Relaxed structures from a DFT study of interstitial H near the interface of SiO2 on relaxed Si0.25Ge0.75(001)

They can include metastable forms and reference structures, such as a clean host or a free molecule. Learned potentials proposed many of the starting structures, and made any amorphous part.

A periodic cell (Ge70H5O72Si66, net moment 1 μB), relaxed in HSE06:
213
Lattice="11.2212 0 0 0 11.2212 0 0.0683 0.5976 30.4881" pbc="T T T"
O 10.537 5.57 0.138
O 11.148 0.312 0.395
Ge 6.692 1.22 0.537
Ge 1.658 7.416 0.515
O 5.4 9.304 0.475
O 3.594 11.122 0.474
Si 0.98 1.484 0.831
Si 4.791 4.836 0.761
Si 6.684 6.377 0.77
Si 9.625 4.484 0.931
Si 10.09 10.373 0.857
Si 5.894 8.38 1.738
Si 2.773 0.38 1.841
Ge 2.904 5.827 1.911
Ge 5.67 2.955 1.976
Ge 0.102 8.646 1.996
Ge 8.353 0.209 2.054
Ge 11.067 3.04 2.135
Ge 8.312 5.749 2.368
Ge 4.304 7.28 3.31
Ge 7.053 9.828 3.345
Ge 1.589 10.034 3.341
Ge 4.172 1.605 3.363
Ge 1.464 4.411 3.367
Ge 9.721 1.605 3.547
Ge 9.866 7.276 3.455
Ge 7.011 4.198 3.635
Ge 5.595 11.311 4.712
Ge 0.046 0.142 4.773
Si 2.83 3.012 4.792
Ge 0.035 5.789 4.809
Ge 5.569 5.761 4.822
Si 2.923 8.634 4.773
Si 8.482 8.619 4.854
Si 8.445 2.944 5.022
Ge 1.48 7.231 6.149
Ge 7.002 1.49 6.217
Ge 1.44 1.601 6.166
Si 4.178 4.371 6.201
Si 9.865 4.387 6.233
Ge 7.066 7.177 6.173
Si 4.237 9.982 6.184
Si 9.862 9.986 6.196
Ge 2.853 0.164 7.573
Ge 0.032 2.99 7.6
Ge 5.594 2.967 7.577
Ge 2.824 5.779 7.591
Ge 8.464 5.772 7.606
Ge 0.034 8.602 7.585
Ge 5.638 8.602 7.568
Ge 8.469 11.348 7.607
Ge 4.21 1.587 9.039
Ge 9.844 1.58 9.021
Ge 7.055 4.338 9.01
Ge 1.443 4.366 9.033
Ge 4.228 7.203 9.003
Ge 9.837 7.204 9.032
Ge 1.459 9.979 9.026
Ge 7.059 9.957 9.028
Si 2.849 3.002 10.427
Si 8.473 2.975 10.408
Ge 11.219 5.746 10.43
Ge 5.614 5.758 10.401
Si 2.861 8.591 10.417
Si 8.439 8.593 10.421
Ge 0.03 11.381 10.44
Ge 5.643 11.383 10.429
Ge 1.468 1.616 11.824
Ge 7.088 1.605 11.814
Si 9.823 4.333 11.801
Si 4.217 4.374 11.792
Ge 1.457 7.162 11.782
Ge 7.033 7.186 11.795
Si 4.242 9.967 11.78
Si 9.812 9.966 11.764
Ge 11.185 8.549 13.111
Ge 11.245 3.015 13.24
Ge 5.661 3.06 13.182
Ge 2.832 5.722 13.228
Ge 8.426 5.727 13.167
Ge 5.589 8.577 13.213
Ge 2.913 11.39 13.176
Ge 8.49 11.37 13.205
Ge 1.397 9.961 14.442
Ge 4.345 1.612 14.601
Ge 9.838 7.095 14.575
Ge 7.091 9.925 14.6
Ge 9.845 1.606 14.656
Ge 1.451 4.35 14.749
Ge 7.003 4.463 14.706
Ge 4.141 7.194 14.663
Si 2.662 8.601 15.945
Si 8.434 3.023 16.009
Si 8.513 8.532 15.952
Ge 0.092 11.354 15.968
Ge 5.763 11.374 16.017
Si 2.889 2.878 16.061
Ge 11.242 5.824 16.154
Ge 5.573 5.923 16.164
Ge 3.774 10.38 17.049
Si 2.049 0.871 17.14
Si 10.316 9.52 17.124
Si 0.832 7.84 17.282
Si 7.22 1.558 17.364
Si 4.272 4.298 17.398
Ge 9.916 4.205 17.506
Si 7.073 7.387 17.45
H 10.937 3.159 17.983
O 8.416 0.913 18.317
O 7.768 6.276 18.4
O 3.312 5.078 18.52
O 6.502 8.54 18.485
H 3.977 10.023 18.519
Si 5.549 2.671 18.558
O 9.895 9.955 18.657
O 1.864 0.826 18.798
O 1.014 7.708 18.93
O 4.366 1.611 18.979
Si 8.894 5.495 19.249
Si 9.014 11.088 19.397
Si 2.937 1.595 19.734
O 0.912 5.225 19.673
Si 2.401 4.633 19.783
O 9.955 6.593 19.813
O 2.298 3.053 19.881
O 6.207 3.181 19.945
Si 0.333 6.702 20
Si 6.664 9.158 19.975
O 7.718 10.374 20.058
O 9.976 0.614 20.486
O 8.154 4.815 20.527
O 5.221 9.694 20.508
Si 6.711 4.262 21.011
O 7.152 8.013 21.027
O 5.596 5.429 21.082
O 3.202 1.001 21.195
O 3.002 5.138 21.18
O 3.989 7.52 21.302
O 0.677 7.146 21.508
Si 4.237 5.986 21.736
Si 4.435 9.004 21.755
Si 10.578 11.475 21.957
O 3.144 9.842 22.218
O 10.078 9.963 22.195
O 0.966 11.466 22.192
O 6.857 3.493 22.408
Si 2.572 11.355 22.39
Si 6.944 8.006 22.635
O 5.552 8.806 22.938
O 9.932 1.252 23.042
Si 0.514 6.904 23.093
O 6.899 6.496 23.191
O 4.22 5.836 23.344
O 11.034 5.489 23.418
O 8.158 8.696 23.392
Si 9.678 9.151 23.516
O 10.756 7.998 23.736
O 3.107 0.659 23.824
O 1.935 7.004 23.837
Si 6.586 3.049 23.93
O 5.219 2.216 24.083
O 7.745 2.018 24.363
Si 9.354 1.959 24.369
O 9.887 3.457 24.391
Si 3.213 6.309 24.52
Si 10.146 5 24.675
Si 7.177 5.925 24.684
O 6.572 4.422 24.81
O 9.684 10.066 24.809
Si 4.097 1.381 24.888
O 8.775 5.834 24.854
O 2.804 5.014 25.376
O 3.94 7.384 25.475
O 9.828 1.214 25.725
O 3.214 2.446 25.709
O 6.531 6.984 25.738
O 10.966 5.162 26.047
Si 10.24 10.906 26.025
O 4.757 11.574 25.966
O 0.63 10.77 26.141
Si 3.224 3.877 26.431
Si 5.199 7.592 26.469
O 5.231 9.159 26.893
O 4.649 4.199 27.113
Si 4.519 10.583 27.24
H 7.639 1.593 27.418
O 9.592 10.306 27.381
O 2.914 10.427 27.404
Si 1.434 11.019 27.528
O 2.181 3.837 27.636
Si 10.722 5.069 27.631
H 7.253 2.153 27.72
O 1.336 1.371 27.833
O 5.02 6.716 27.817
O 9.217 5.559 27.992
O 10.942 3.544 28.17
Si 5.232 5.169 28.258
O 0.567 6.08 28.322
Si 1.178 2.859 28.408
O 6.786 4.744 28.389
Si 10.306 9.754 28.721
O 0.644 10.223 28.696
O 5.046 11.169 28.675
O 10.341 8.157 28.889
Si 8.063 5.41 29.11
Si 0.159 7.075 29.536
O 4.51 4.992 29.692
O 7.534 6.81 29.779
O 1.562 2.835 29.968
O 9.507 10.389 29.965
O 8.658 4.45 30.294
Si 5.116 11.346 30.31
H 2.73 9.027 30.456

A periodic cell (Ge70H4O72Si66), relaxed in r2SCAN:
212
Lattice="11.2212 0 0 0 11.2212 0 0.0683 0.5976 30.4881" pbc="T T T"
H 5.859 0.34 0.103
O 10.559 5.536 0.108
Ge 7.211 1.718 0.209
O 11.172 0.326 0.348
O 5.258 9.17 0.442
O 3.451 11.035 0.43
Ge 1.667 7.422 0.503
Si 0.987 1.502 0.826
Si 4.825 4.824 0.761
Si 6.707 6.383 0.764
Si 10.096 10.412 0.862
Si 9.648 4.492 0.951
Si 5.891 8.364 1.742
Si 2.752 0.378 1.852
Ge 5.793 2.968 1.936
Ge 2.936 5.839 1.888
Ge 8.39 0.333 2.016
Ge 0.117 8.673 1.976
Ge 11.084 3.046 2.143
Ge 8.333 5.771 2.366
Ge 4.244 1.621 3.287
Ge 1.49 4.433 3.346
Ge 4.325 7.275 3.321
Ge 7.075 9.906 3.265
Ge 9.892 7.299 3.438
Ge 1.594 10.039 3.353
Ge 9.768 1.608 3.577
Ge 7.027 4.233 3.647
Ge 5.617 0.111 4.686
Si 2.879 3.017 4.737
Ge 0.081 0.156 4.798
Ge 0.057 5.806 4.794
Ge 5.595 5.783 4.841
Si 2.944 8.644 4.769
Si 8.49 8.667 4.796
Si 8.471 2.967 5.015
Ge 1.492 1.624 6.148
Ge 1.498 7.242 6.141
Ge 7.022 1.508 6.201
Si 4.198 4.376 6.187
Si 9.889 4.407 6.225
Ge 7.093 7.224 6.152
Si 4.263 10.002 6.167
Si 9.871 9.999 6.183
Ge 2.882 0.18 7.563
Ge 0.063 3.004 7.58
Ge 5.611 2.976 7.566
Ge 2.839 5.784 7.578
Ge 8.483 5.8 7.585
Ge 0.043 8.611 7.57
Ge 5.658 8.625 7.558
Ge 8.482 11.363 7.595
Ge 4.231 1.597 9.032
Ge 9.866 1.595 8.999
Ge 1.458 4.378 9.025
Ge 7.072 4.358 8.986
Ge 4.245 7.213 8.982
Ge 9.852 7.216 9.023
Ge 1.473 9.993 9.004
Ge 7.073 9.976 9.021
Si 2.862 3.01 10.415
Si 8.488 2.989 10.385
Ge 5.627 5.768 10.384
Ge 11.229 5.754 10.419
Si 2.872 8.599 10.395
Si 8.451 8.604 10.409
Ge 0.042 11.39 10.422
Ge 5.657 11.394 10.425
Ge 1.477 1.623 11.809
Ge 7.103 1.618 11.799
Si 9.831 4.342 11.79
Si 4.229 4.383 11.778
Ge 1.466 7.172 11.766
Ge 7.044 7.193 11.78
Si 4.25 9.974 11.766
Si 9.824 9.977 11.752
Ge 11.193 8.553 13.098
Ge 0.029 3.018 13.226
Ge 5.669 3.066 13.169
Ge 2.835 5.728 13.212
Ge 8.431 5.733 13.157
Ge 5.596 8.581 13.196
Ge 2.914 11.393 13.162
Ge 8.498 11.379 13.193
Ge 1.398 9.965 14.43
Ge 4.349 1.617 14.582
Ge 9.851 1.611 14.646
Ge 9.844 7.099 14.563
Ge 4.144 7.198 14.642
Ge 7.096 9.929 14.582
Ge 1.453 4.353 14.735
Ge 7.005 4.469 14.694
Si 8.513 8.534 15.94
Si 2.667 8.601 15.931
Si 2.885 2.876 16.048
Si 8.432 3.025 15.998
Ge 0.085 11.351 15.963
Ge 5.764 11.371 15.998
Ge 11.246 5.825 16.149
Ge 5.562 5.924 16.147
Ge 3.778 10.377 17.034
Si 2.044 0.862 17.128
Si 10.312 9.518 17.124
Si 7.214 1.554 17.343
Si 0.839 7.843 17.275
Si 4.258 4.304 17.387
Si 7.055 7.39 17.427
Ge 9.904 4.214 17.5
H 10.922 3.17 17.984
O 8.408 0.903 18.302
O 7.73 6.276 18.393
Si 5.546 2.675 18.537
O 3.285 5.079 18.509
O 6.479 8.55 18.458
H 3.981 10.03 18.505
O 9.892 9.946 18.664
O 1.863 0.796 18.789
O 1.03 7.716 18.928
O 4.364 1.623 18.991
Si 8.877 5.514 19.235
Si 8.996 11.081 19.391
Si 2.923 1.588 19.725
O 0.877 5.226 19.662
Si 2.364 4.621 19.764
O 9.937 6.632 19.771
O 2.254 3.038 19.851
O 6.246 3.187 19.906
Si 0.316 6.714 19.983
Si 6.644 9.148 19.956
O 7.699 10.364 20.053
O 9.944 0.612 20.491
O 8.153 4.854 20.538
O 5.202 9.681 20.505
Si 6.701 4.282 20.981
O 5.563 5.433 21.015
O 7.132 7.982 20.991
O 3.181 0.994 21.191
O 2.966 5.107 21.172
O 3.935 7.503 21.261
O 0.641 7.152 21.5
Si 4.206 5.97 21.695
Si 4.406 8.975 21.737
Si 10.544 11.454 21.959
O 3.123 9.822 22.21
O 10.034 9.943 22.194
O 0.936 11.435 22.169
O 6.811 3.51 22.383
Si 2.541 11.334 22.372
Si 6.923 7.948 22.601
O 5.522 8.735 22.919
O 9.918 1.227 23.062
O 6.894 6.43 23.145
Si 0.481 6.888 23.082
O 4.223 5.818 23.305
O 10.984 5.474 23.394
O 8.136 8.627 23.371
Si 9.642 9.125 23.518
O 3.053 0.643 23.814
O 1.913 6.948 23.808
O 10.751 7.997 23.753
Si 6.536 3.039 23.894
O 5.153 2.225 24.04
O 7.681 1.984 24.308
Si 9.29 1.94 24.366
O 9.824 3.441 24.399
Si 3.197 6.256 24.482
Si 10.117 4.982 24.669
Si 7.158 5.893 24.657
O 6.549 4.393 24.805
O 9.593 10.048 24.808
Si 4.062 1.361 24.859
O 8.755 5.828 24.865
O 2.811 4.944 25.325
O 3.898 7.332 25.454
O 9.707 1.204 25.747
O 3.198 2.392 25.742
O 6.501 6.959 25.695
O 4.756 11.535 25.902
O 10.97 5.141 26.026
Si 10.142 10.897 26.027
O 0.537 10.806 26.104
Si 3.23 3.846 26.422
Si 5.167 7.545 26.432
O 5.191 9.117 26.825
O 4.66 4.172 27.098
Si 4.442 10.521 27.136
O 2.835 10.382 27.251
O 9.533 10.275 27.392
Si 1.38 11.022 27.472
O 2.184 3.846 27.628
Si 10.745 5.071 27.617
O 1.347 1.369 27.824
O 5.006 6.693 27.799
O 9.24 5.564 27.986
O 10.953 3.549 28.18
Si 5.239 5.148 28.246
O 0.585 6.102 28.291
Si 1.192 2.859 28.408
O 6.808 4.76 28.364
O 4.903 11.063 28.612
Si 10.28 9.75 28.73
O 0.619 10.222 28.657
O 10.325 8.151 28.911
Si 8.077 5.431 29.092
Si 0.173 7.077 29.527
O 4.536 4.964 29.689
O 7.563 6.832 29.766
O 1.596 2.846 29.965
O 9.501 10.402 29.979
Si 4.892 11.142 30.229
O 8.656 4.457 30.301
H 2.722 9.027 30.404

A periodic cell (Ge140H9O144Si132, charge +1), relaxed in HSE06:
425
Lattice="11.2212 11.2212 0 -11.2212 11.2212 0 0.0683 0.5976 30.4881" pbc="T T T"
O -0.64 5.574 0.114
H -5.367 11.579 0.106
O -0.713 16.772 0.089
O -0.036 11.556 0.34
O -0.09 0.3 0.353
O -5.915 9.187 0.428
O -7.743 11.027 0.437
Ge 1.678 7.432 0.465
O 5.396 9.3 0.462
O 3.603 11.117 0.459
Ge 6.69 12.396 0.491
Ge 1.643 18.612 0.487
Si 4.776 4.894 0.722
Si -4.518 6.354 0.736
Ge -4.112 12.861 0.669
Si 4.805 16.031 0.718
Si 0.958 1.475 0.79
Si -1.064 10.377 0.808
Si 10.079 10.359 0.825
Si 1.018 12.72 0.809
Si -4.524 17.619 0.756
Si -1.576 4.498 0.889
Si -1.586 15.714 0.947
Si -5.341 8.327 1.723
Si 5.901 8.391 1.73
Si -8.504 11.575 1.832
Si 2.791 11.603 1.827
Ge 2.892 5.846 1.886
Ge 5.686 14.152 1.928
Ge 2.917 17.031 1.868
Ge 0.131 8.645 1.961
Ge 8.35 11.415 2.028
Ge -5.582 14.294 2.017
Ge 0.098 19.861 1.964
Ge -0.157 3.04 2.091
Ge -2.739 11.419 2.098
Ge -0.122 14.269 2.119
Ge -2.887 5.749 2.33
Ge -2.898 16.999 2.359
Ge 1.46 4.407 3.324
Ge -6.927 7.26 3.293
Ge 4.301 7.291 3.285
Ge -4.18 9.842 3.285
Ge 7.069 9.832 3.332
Ge -9.653 10.015 3.335
Ge 1.608 10.033 3.316
Ge -7.044 12.802 3.308
Ge 4.188 12.838 3.337
Ge -1.348 7.286 3.413
Ge 1.485 15.639 3.352
Ge -1.348 18.514 3.449
Ge -1.506 1.609 3.506
Ge -1.431 12.858 3.582
Ge 7.027 15.413 3.583
Ge -4.186 15.477 3.665
Ge 0.037 0.152 4.748
Si 2.842 3.015 4.744
Ge -5.614 11.32 4.686
Ge 5.605 11.319 4.694
Ge -5.636 5.753 4.785
Ge 0.041 5.794 4.773
Ge 5.564 5.803 4.825
Si -8.301 8.625 4.756
Si -2.734 8.635 4.805
Si 2.926 8.636 4.762
Si 8.485 8.629 4.848
Ge 0.092 11.361 4.778
Si 2.85 14.235 4.774
Ge 0.046 17.015 4.788
Si -2.772 2.946 4.99
Si -2.766 14.173 5.02
Ge 1.451 1.602 6.127
Ge -4.148 7.185 6.132
Ge 1.483 7.23 6.125
Si -6.979 9.982 6.149
Ge 1.485 18.452 6.138
Si -1.35 4.391 6.194
Si 4.181 4.376 6.168
Ge 7.074 7.195 6.176
Si -1.351 9.991 6.162
Si 4.246 9.989 6.161
Si 9.869 9.997 6.178
Ge -4.214 12.714 6.202
Ge 7.01 12.716 6.196
Ge 1.47 12.829 6.162
Si -1.343 15.618 6.22
Si 4.195 15.599 6.176
Ge -5.577 8.605 7.537
Ge -8.361 11.387 7.545
Ge 0.042 2.996 7.565
Ge -2.749 5.777 7.571
Ge 2.827 5.776 7.568
Ge 0.032 8.602 7.561
Ge 5.638 8.617 7.561
Ge -2.74 11.346 7.585
Ge 2.871 11.384 7.567
Ge 8.477 11.355 7.59
Ge -5.627 14.197 7.554
Ge 0.044 14.213 7.583
Ge 5.603 14.194 7.557
Ge -2.75 16.997 7.594
Ge 2.837 16.999 7.572
Ge 0.036 19.83 7.568
Ge -1.368 1.59 8.992
Ge 1.447 4.365 9.008
Ge -6.986 7.209 8.975
Ge -1.384 7.206 9.006
Ge 4.228 7.204 8.977
Ge -9.754 9.982 9.002
Ge -4.155 9.955 8.998
Ge 1.462 9.978 9.001
Ge 7.068 9.966 9.011
Ge -7.01 12.812 9.012
Ge -1.372 12.806 8.996
Ge 4.221 12.816 9.023
Ge -4.161 15.56 8.989
Ge 1.455 15.589 9.013
Ge 7.065 15.566 8.982
Ge -1.38 18.433 9.015
Si -2.741 2.979 10.386
Ge 0.002 5.748 10.403
Si -8.355 8.592 10.395
Si -2.782 8.591 10.402
Si 2.859 8.587 10.396
Ge -5.57 11.387 10.399
Ge 0.035 11.383 10.415
Ge 5.655 11.392 10.412
Si -8.373 14.222 10.408
Si -2.746 14.194 10.389
Si 2.853 14.223 10.413
Ge -5.604 16.984 10.377
Ge 0.007 16.971 10.406
Ge 5.622 16.986 10.375
Si -2.781 19.817 10.407
Ge 0.038 22.61 10.414
Si -6.971 9.971 11.748
Si -1.406 9.969 11.736
Si 4.247 9.969 11.746
Si -1.402 21.195 11.736
Si -1.392 4.338 11.777
Ge -4.187 7.186 11.777
Ge 1.457 7.159 11.761
Ge -9.755 12.839 11.806
Ge -4.132 12.823 11.793
Ge 1.465 12.838 11.803
Ge 7.095 12.831 11.796
Si -7.001 15.597 11.764
Si -1.393 15.557 11.773
Si 4.224 15.601 11.765
Ge -4.188 18.407 11.774
Ge 1.464 18.383 11.76
Ge -2.793 5.725 13.149
Ge -0.036 8.55 13.087
Ge -8.302 11.389 13.149
Ge 2.915 11.386 13.145
Ge -2.791 16.947 13.144
Ge -0.031 19.774 13.084
Ge 0.022 3.018 13.225
Ge 2.832 5.718 13.207
Ge -5.634 8.582 13.191
Ge 5.586 8.581 13.188
Ge -2.727 11.366 13.184
Ge 8.497 11.371 13.185
Ge 0.02 14.238 13.221
Ge -5.561 14.282 13.159
Ge 5.663 14.287 13.163
Ge 2.837 16.942 13.209
Ge 1.4 9.961 14.413
Ge 1.404 21.182 14.414
Ge -1.381 7.094 14.55
Ge -1.378 18.317 14.544
Ge 4.132 7.203 14.634
Ge -4.125 9.92 14.575
Ge 7.096 9.92 14.57
Ge -6.874 12.831 14.576
Ge -1.375 12.823 14.636
Ge 4.345 12.829 14.567
Ge 9.847 12.825 14.64
Ge 4.136 18.425 14.638
Ge 1.454 4.348 14.73
Ge 1.452 15.569 14.724
Ge -4.217 15.683 14.678
Ge 7.005 15.685 14.688
Si -2.711 8.523 15.933
Si 2.656 8.607 15.924
Ge 0.097 11.346 15.941
Si -2.708 19.746 15.926
Si 2.657 19.827 15.928
Ge 0.098 22.567 15.939
Ge -5.455 11.369 15.989
Ge 5.761 11.367 15.982
Si -8.323 14.099 16.039
Si 2.894 14.095 16.028
Si -2.79 14.243 15.986
Si 8.431 14.241 15.994
Ge 0.014 5.819 16.134
Ge 5.564 5.927 16.13
Ge 0.015 17.042 16.131
Ge 5.566 17.152 16.141
Ge -7.443 10.383 17.026
Ge 3.775 10.384 17.023
Si -0.909 9.517 17.099
Si -9.167 12.09 17.109
Si 2.052 12.092 17.111
Si -0.908 20.739 17.098
Si 0.823 7.838 17.257
Si -4.003 12.778 17.337
Si 7.205 12.774 17.334
Si 0.822 19.058 17.26
Si -4.158 7.386 17.431
Si 7.061 7.382 17.412
Si -6.947 15.524 17.377
Si 4.261 15.522 17.367
Ge -1.308 4.203 17.491
Ge -1.309 15.426 17.484
H -0.286 3.161 17.968
H -0.29 14.382 17.963
O -2.8 12.145 18.29
O 8.392 12.129 18.298
O -3.465 6.27 18.377
O 6.489 8.539 18.44
O -3.473 17.488 18.362
O 3.311 5.077 18.499
O -4.722 8.542 18.466
H -7.244 10.032 18.497
H 3.977 10.033 18.494
Si -5.674 13.891 18.53
Si 5.537 13.896 18.523
O 3.279 16.29 18.478
O -1.334 9.956 18.63
O -1.332 21.183 18.628
O -9.364 12.039 18.765
O 1.858 12.042 18.768
O 1.014 7.715 18.906
O -6.866 12.837 18.943
O 1.007 18.93 18.909
O 4.353 12.845 18.964
Si -2.331 5.5 19.226
Si -2.342 16.719 19.216
Si -2.211 11.093 19.369
Si 8.996 11.082 19.372
O 0.903 5.228 19.636
Si -8.295 12.816 19.699
Si 2.921 12.817 19.712
Si 2.376 15.85 19.748
O 0.888 16.448 19.652
O 2.278 3.049 19.842
Si 2.389 4.629 19.753
O -1.271 6.603 19.781
O -1.286 17.825 19.773
Si 6.65 9.142 19.936
O 2.269 14.27 19.857
O -5.014 14.386 19.921
O 6.22 14.413 19.894
Si 0.329 6.705 19.97
Si -4.561 9.167 19.952
O -3.514 10.388 20.027
O 7.71 10.351 20.033
Si 0.313 17.927 19.974
O -3.064 4.823 20.51
O -6.006 9.696 20.486
O 5.209 9.68 20.473
O -1.247 11.83 20.463
O 9.948 11.833 20.467
O -3.08 16.041 20.497
O -4.063 8.031 21.01
O 7.126 7.978 20.974
Si -4.517 15.475 20.982
Si 6.704 15.494 20.967
O 5.591 16.664 21.021
O 2.994 16.358 21.136
O -5.647 16.627 21.057
O 2.982 5.123 21.159
O -8.026 12.22 21.159
O 3.181 12.217 21.172
O 3.974 7.506 21.266
O 3.973 18.742 21.266
O 0.676 7.138 21.482
O 0.642 18.371 21.486
Si 4.217 5.973 21.707
Si -6.799 9.001 21.725
Si 4.427 8.988 21.72
Si 4.23 17.206 21.684
Si -0.655 11.459 21.934
Si 10.56 11.47 21.931
O -10.271 11.466 22.144
O -8.09 9.841 22.187
O 3.141 9.83 22.188
O -1.161 9.947 22.166
O 0.954 11.444 22.177
O -1.152 21.179 22.176
Si -8.668 11.352 22.345
Si 2.561 11.339 22.363
O -4.355 14.707 22.379
O 6.818 14.721 22.365
Si -4.286 8.013 22.614
Si 6.932 7.967 22.582
O -5.69 8.795 22.914
O 5.549 8.781 22.898
O -1.307 12.452 23.021
O 9.925 12.459 23.031
Si 0.498 6.887 23.062
Si 0.497 18.128 23.072
O -4.316 6.495 23.151
O -4.342 17.682 23.151
O 4.2 5.839 23.317
O 8.167 8.628 23.324
O 4.224 17.036 23.291
O -0.191 5.462 23.378
O -3.091 8.715 23.395
O -0.219 16.722 23.402
Si -1.558 9.141 23.492
Si -1.558 20.359 23.489
O -0.504 7.964 23.698
O -0.443 19.244 23.74
O 1.91 6.999 23.825
O -8.149 11.886 23.784
O 3.098 11.859 23.8
O 1.931 18.191 23.793
Si -4.646 14.258 23.892
Si 6.556 14.271 23.883
O -6.018 13.426 24.026
O 5.188 13.442 24.053
O -3.497 13.222 24.345
Si -1.888 13.169 24.339
O 7.714 13.236 24.306
Si 9.319 13.171 24.343
O -1.361 14.67 24.345
O -1.347 3.439 24.381
Si 3.197 6.31 24.496
Si 3.206 17.485 24.464
Si -1.078 4.983 24.639
Si -4.044 5.913 24.639
Si -4.065 17.128 24.648
Si -1.101 16.208 24.65
O -2.448 5.818 24.82
O -1.505 10.058 24.783
O 9.581 10.053 24.781
Si -7.145 12.603 24.829
O -4.67 15.624 24.784
O 6.56 15.638 24.771
O -2.469 17.043 24.843
Si 4.088 12.582 24.86
O 2.803 16.182 25.311
O 2.807 5.013 25.36
O 3.925 18.552 25.433
O 3.924 7.384 25.456
O -4.692 6.967 25.698
O 6.514 6.97 25.7
O -1.413 12.437 25.704
O 9.742 12.424 25.716
O 3.205 13.625 25.71
O -8.002 13.666 25.677
O -6.489 11.556 25.901
O 4.768 11.555 25.931
O -0.248 5.157 26.006
Si -0.978 10.914 25.999
Si 10.148 10.892 25.992
O -0.284 16.343 26.03
O 0.634 10.807 26.127
O 0.541 21.987 26.076
Si 3.229 3.872 26.404
Si -6.035 7.552 26.413
Si 5.192 7.583 26.438
Si 3.225 15.074 26.393
O -6.028 9.127 26.808
O 5.237 9.146 26.873
Si -6.782 10.525 27.117
O -6.568 15.405 27.099
O 4.652 15.406 27.07
Si 4.524 10.571 27.208
O -8.383 10.379 27.262
O -1.626 10.304 27.354
O 9.532 10.28 27.359
O 2.92 10.414 27.376
Si -9.848 11.007 27.441
Si 1.447 11.02 27.511
O 2.188 3.822 27.611
Si -0.489 5.073 27.589
O 2.183 15.064 27.603
Si -0.499 16.255 27.615
O 5.03 6.705 27.792
O -9.897 12.579 27.764
O 5.017 17.924 27.779
O -1.991 5.576 27.949
O 1.376 12.584 27.861
O -2.003 16.725 28.011
O -0.276 3.548 28.137
O -0.265 14.739 28.173
Si -5.992 16.383 28.237
Si 5.24 16.376 28.212
O 0.577 6.089 28.278
O 6.8 15.971 28.343
O 0.561 17.285 28.289
Si 1.173 2.841 28.36
Si 1.207 14.081 28.401
O -4.441 15.944 28.412
O -6.307 11.07 28.6
O 5.05 11.159 28.647
O 0.611 21.443 28.634
Si -0.91 9.753 28.689
O 0.652 10.209 28.668
Si -0.945 20.958 28.683
O -0.886 8.158 28.874
O -0.892 19.361 28.851
Si -3.149 5.427 29.06
Si -3.162 16.614 29.119
Si 0.175 7.081 29.495
Si 0.145 18.281 29.497
H -3.828 13.529 29.647
O -3.686 6.824 29.735
H 7.448 13.549 29.738
O -6.72 16.217 29.673
O 4.524 16.195 29.651
O -3.665 18.027 29.773
O 1.563 2.792 29.921
O -1.697 10.412 29.935
O 9.493 10.363 29.941
O 1.603 14.093 29.961
Si -6.331 11.127 30.207
O -2.546 4.482 30.25
Si 5.116 11.336 30.28
O -2.599 15.649 30.342
H 2.76 9.037 30.415
H 2.702 20.218 30.393
